DFT results

Crystal  System  Functional  Remark  Log10 of the uptake rate on Cu(111) over that on SiOCH (150 °C)  Log10 of the uptake rate on Cu(111) over that on SiOCH (250 °C)  Log10 of the uptake rate on Cu(111) over that on SiOCH (350 °C)
clean Cu(111) vs. SiOCH modelled as methylated a-SiO2 with 2.8 Si-CH3/nm² and 1.4 OH/nm²  initial uptake of bis(cyclopentadienyl)ruthenium after the inhibitor aniline (100 Pa; a full layer wherever it stays), P_prec = 10 Pa  transition-state theory on rev-vdW-DF2//r²SCAN+rVV10 (no better than guessing on published processes)  this method missed its lab check on sticking probabilities; first steps on ideal surfaces, not a film's selectivity; one patch of a glass that a learned potential made; the slab may have a lower form; this approach missed its lab check on selectivity; uptake on Cu(111) is rough; uptake on SiOCH is rough  14.1  10.6  8.5